Simulation summary

- SrPtSn (P4/nmm, tetragonal): hybrid DFT (HSE06) E_form -0.8 eV per atom